Calculated properties

formula  space group  case  functional  remark  result
polar orthorhombic (Pca21) Hf0.5Zr0.5O2 with Ce on 6.25% of the cation sites  -  (001) film at +3% biaxial strain, one quasi-random Hf15Zr15Ce2O64 cell, uniform polarization reversal through the tetragonal structure  r²SCAN+rVV10  not checked against measurements; the path passes a structure below both polar states; the tetragonal structure is no minimum here, so the path may pass by others  energy barrier to polarisation reversal, ΔE_b 36.0 meV per formula unit
amorphous In-Ga-Zn-O (In:Ga:Zn = 1:3:2)  -  O atom (bonded to 2 In and 2 Ga; 3.91 Å from the defect) at an O vacancy with one H 2.1 Å away (charge -1; as H on metal; the missing O was bonded to 1 In, 1 Ga and 1 Zn; the metals nearest to the vacant site are Zn at 1.5 Å, Ga at 1.6 Å, In at 2.4 Å, Ga at 3.1 Å and Zn at 3.3 Å)  r2SCAN  not checked against measurements; a learned potential made the glass; the structure isn't a minimum in HSE06; metals trap two of the electrons, and in HSE06 such forms are almost never as stable as charge +1; without the cell's charged background, about 0.2 eV higher per unit of positive charge; with the core hole its sign may differ  O 1s binding energy shift in the initial-state approximation, relative to the O mean in the pristine film 0.38 eV; initial-state O 1s core-level binding energy shift relative to the same atom in the defect-free structure -0.04 eV
reaction Ru(PF3)2* → Ru(PF3)* + PF3* on Ru/Si-terminated CsCl-type RuSi(110) precovered with 6.2 P per nm²  -  A = 0.97 nm²  RPBE//rev-vdW-DF2  the surface itself rearranges; the layer rearranges into a higher form than its reference, and a lower one may exist; the clean surface was searched harder than the layer; the clean surface's value is doubtful  ΔE_a,app (covered − clean), with gas-phase reference states -0.38 eV
CuAu-I ordered In₀.₅Ga₀.₅As  -  Be–S complex (Be_Ga–S_As), In and Ga in alternate (001) planes (the real alloy is mostly random), charge 0, Cs symmetry, local vibrational mode: the 2nd highest of 3  RPBE at r²SCAN's lattice  -  vibrational wavenumber in the harmonic approximation using a cell with 64 sites and a single k point 459 1/cm
rhombohedral LaAlO₃  -  F–Sr complex (F_O–Sr_La), most stable configuration of each charge state  DD-r²SCAN  rough, as the host's stress is far from linear; the supercell may bias an open shell's anisotropy; depends on the cell's size; not checked against measurements  P_min (q = +1, E_F at VBM), lowest principal value of the elastic dipole tensor P_ij (P > 0 for expansion) -7.3 eV; intermediate principal value of the elastic dipole tensor (positive = expansive) for charge state +1, Fermi level at the VBM 2.6 eV; largest elastic dipole eigenvalue at charge +1, Fermi energy at the valence-band maximum (positive if the lattice expands) 10.4 eV
Mo/o-Hf₀.₅Zr₀.₅O₂/Mo stack in short circuit ((001)-oriented Pca2_1 film, (110)-oriented metal)  -  8 cation planes thick, ordered alloy, bcc Mo strained to fit the film, abrupt single-domain model, polarization counted from cubic fluorite, with Zn in place of all the outermost cations and 1 O removed for each outermost cation at its top interface, polarized away from the top interface  LDA on r²SCAN+rVV10 geometries  not checked against measurements  ΔΦ_Bn (top interface, vs. stoichiometric interface) 0.80 eV
pristine Ag(111)  -  ordered monolayer of the alcohol C10H5F17O (R-OH → RO* + ½ H2, R = 1H,1H,2H,2H-perfluorodecyl), Γ = 2.78 molecules nm⁻², 1/cell  r²SCAN+rVV10 on rev-vdW-DF2 geometries  not checked against measurements  monolayer formation energy per molecule from the uncoated substrate and the vapor (negative values favorable) -0.80 eV; WF of the uncoated surface 4.53 eV
Si  Fd3̄m  nitrogen at a substitutional silicon site at the extrinsic stacking fault on the (111) plane, q = 0, incl. its charge carrier as under heavy doping, this site minus the bulk site  PBEsol on rescaled r²SCAN geometries (VASP)  not checked against measurements  segregation energy in a cubic-stacked layer 1.2 Å from the fault centre -0.052 eV; relative energy of the site with local hexagonal stacking at a distance of 2.0 Å from the middle of the fault -0.001 eV; segregation energy in a cubic-stacked layer 5.1 Å from the fault centre -0.064 eV
gas-phase reaction Cr(CO)₅(PF₃)⁻ → Cr(CO)₅⁻ + PF₃  -  -  ωB97M-V//ωB97X-D3(BJ)  not checked against measurements  energy of dissociation at 0 K 0.24 eV
surface reaction CH₂CNH* → CH₂CN* + H* over η2-CuAl(001) (Al/Cu termination, b < c < a setting)  -  -  optB88-vdW//rev-vdW-DF2  not checked against measurements  ΔE_rxn (species adsorbed separately) 0.32 eV
tetragonal rutile SnO₂  -  Ni substituting for Sn, most stable configuration of each charge state  DD-r²SCAN  not checked against measurements  lowest eigenvalue of the elastic dipole tensor in charge state 0 (positive for lattice expansion) -18.2 eV; P_2 (q = 0), elastic dipole tensor eigenvalue with P_1 ≤ P_2 ≤ P_3 (positive for expansion) -15.5 eV; maximum eigenvalue of the elastic dipole tensor P_ij for q = 0 (positive = expansive) -12.7 eV
a-Ga₂O₃  -  O atom (bonded to 3 Ga at 1.83 to 1.89 Å) (the highest in coupling of 3 such), quenched, defect-free, sample ID 6  r²SCAN with semicore states  such values missed their lab check; a learned potential made the glass  ¹⁷O C_Q 6.78 MHz
amorphous In-Ga-Zn-O (In:Ga:Zn = 1:2:1)  -  O atom (bonded to 2 In and 2 Zn at 1.96 to 2.10 Å), quenched, defect-free, sample ID 6  r²SCAN with semicore states  such values missed their lab check; a learned potential made the glass  ¹⁷O C_Q -2.13 MHz
amorphous InGaZnO₄ with a surface OH density of 6.9 nm⁻²  -  band of the bend of OH bonded to Ga and In (the 3rd highest in wavenumber of 3 such; 2 modes per cell) at the reacting site before the step O-H* + AlMe3 → O-AlMe2* + CH4, simulation cell of 1.2 nm²  r²SCAN+rVV10  such values missed their lab check in r2SCAN+rVV10; one small patch, and a learned potential made the glass  harmonic wavenumber of the lowest mode in the band 800 1/cm; highest harmonic frequency in the band 815 1/cm
Si(OH)₃-OSi(CH₃)₃ cluster (model of a silylated oxide or low-k film) undergoing Si-O bond scission by water with H₃PO₄ assistance in aqueous solution  -  plus 3 explicit H2O, etchant conc. 1 M, proceeding associatively  ωB97M-V/SMD//B3LYP-D4  this method missed its lab check; in ωB97M-V/SMD it lies below a neighboring minimum, so is no barrier from that side  ΔG(separated reactants → Si-O cleavage TS3) at 25 °C 80.0 kJ mol⁻¹
gas-phase protolysis Cu(iPr-amd) + H2O2 → Cu(OOH) + HiPr-amd  -  HiPr-amd: N,N'-diisopropylacetamidine, iPr-amd: N,N'-diisopropylacetamidinate  collision-limit rate theory on ωB97M-V//ωB97X-D3(BJ)  this method missed its lab check on rates; no saddle was found, and the real rate may be far lower; the pair may be trapped as a complex  upper limit to log₁₀ k at 100 °C (high-pressure limit, k in cm³ molecule⁻¹ s⁻¹) -14.3; upper limit to log₁₀ k at 200 °C (high-pressure limit, k in cm³ molecule⁻¹ s⁻¹) -12.9; upper limit to log₁₀ k at 300 °C (high-pressure limit, k in cm³ molecule⁻¹ s⁻¹) -11.9; upper limit to log₁₀ k at 400 °C (high-pressure limit, k in cm³ molecule⁻¹ s⁻¹) -11.3